First-principles data

With PBE, we obtain for Al2AsSb in P3m1 (+2% uniaxial strain along [0001]) a calculated E$_g$ of 0.22 eV.
With HSE06, we obtain for CuBiTe$_2$ in P$\bar{4}$m2 a calculated E$_g$ of 0.00 eV.
Calculations on InGaAl4N6 in P3m1 (+1.6% biaxial strain in the (11-20) plane) with HSE06@PBE yield a calculated E$_g$ of 2.38 eV.
With HSE06@PBE, we obtain for orthorhombic tridymite (SiO$_2$) in C222$_1$ (+1.5% uniaxial strain parallel to [100]) a calculated E$_g$ of 7.30 eV. In experiments on unstrained SiO2 (amorphous, fused silica), the band gap is 8.9 eV.
Calculations on La$_2$TiO$_5$ in Pnma ((010) biaxial strain, ε$_∥$ = +2%, ε$_⊥$ = 0) with vdW-DF-C09 yield a calculated E$_g$ of 3.35 eV.
Calculations on Sn$_2$ZrTiO$_6$ in Amm2 with PBE yield a calculated E$_g$ of 1.53 eV.
With WC, we obtain for Sc$_3$InAl$_2$N$_6$ in C2 a calculated E$_g$ of 1.25 eV.
With PBE, we obtain for WRe$_2$O$_9$ in P4/mmm a calculated E$_g$ of 0.00 eV.
With PBE, we obtain for Zr$_2$HfS$_6$ in P$\bar{3}$m1 a calculated E$_g$ of 0.00 eV.
With PBEsol, we obtain for HfSnSi$_2$O$_8$ in I$\bar{4}$ a calculated E$_g$ of 3.00 eV.
Calculations on Hf$_3$Ru$_2$CoAs$_3$ in Amm2 with PBEsol yield a calculated E$_g$ of 0.00 eV.
Calculations on SnPb$_5$C$_4$Ge$_2$ in P3m1 (pressure: 1 GPa) with LDA yield a calculated E$_g$ of 0.00 eV.
Calculations on anatase TiO2 in I41/amd (+3% shear strain between [100] and [001]) with GW (G0W0@PBE) yield a calculated E$_g$ of 3.59 eV. In experiments on unstrained TiO2 (anatase, I41/amd), the band gap is 3.2 eV (bulk value).
With HSE06, we obtain for Pb2HfZrO6 in Fm-3m a calculated E$_g$ of 3.49 eV.
With LDA, we obtain for MnCuCd$_2$ in P4/mmm ((001) biaxial strain, ε$_∥$ = +2.4%, ε$_⊥$ = 0) a calculated E$_g$ of 0.00 eV.
Calculations on ZnGeN2 in R3m (+1.6% biaxial strain in the (0001) plane, other dimensions held) with PBEsol0 yield a calculated E$_g$ of 0.97 eV. In the lab, unstrained ZnGeN2 (orthorhombic, Pna21) shows a band gap of 3.3 eV.
Calculations on AlB$_2$N$_3$ in Amm2 (pressure: 2 GPa) with HSE06@PBE yield a calculated E$_g$ of 4.66 eV.
With WC, we obtain for Al$_2$B$_2$N$_3$P in P3m1 (fixed Ga$_2$B$_2$N$_3$P cell) a calculated E$_g$ of 0.82 eV.
Calculations on As2S3 in P-1 (-2.25% uniaxial strain along [100], other dimensions held) with HSE06@PBE yield a calculated E$_g$ of 2.39 eV. Experimentally, unstrained As2S3 (phase not stated) has a band gap of 2.5 eV (single crystal, indirect, optical absorption).
With r2SCAN, we obtain for CoPbH$_3$ in Cmcm (pressure: 3 GPa) a calculated E$_g$ of 0.00 eV.
With PBEsol, we obtain for Be$_2$TeS in P$\bar{4}$m2 a calculated E$_g$ of 1.52 eV.
With HSE06@PBE, we obtain for CdHg2Te3 in C2 (+1.5% uniaxial strain along [100]) a calculated E$_g$ of 1.29 eV.
Calculations on InGaAlSb$_3$ in Imm2 (-0.5% uniaxial strain parallel to [001]) with mBJ yield a calculated E$_g$ of 0.94 eV.
Calculations on ZrSiC2 in P3m1 with r2SCAN yield a calculated E$_g$ of 0.58 eV.